Calculated properties

## ordered In0.25Al0.75P (P-43m)
r²SCANh results
theoretical direct gap Eg^dir: 2.52 eV
theoretical E_gap with SO coupling: 2.48 eV
density: 3.07 g/cm³
energy above the convex hull of competing phases: 12 meV per atom

## VTe4 (P4/mcc)
r²SCAN+rVV10 results
average volume per atom: 29.4 Å^3/atom

## ZnBeSi2N4 (I-4)
r2SCAN results
average volume per atom: 9.3 Å^3/atom

## V15FeC8 (Cm)
r2SCAN results
K0: 227 GPa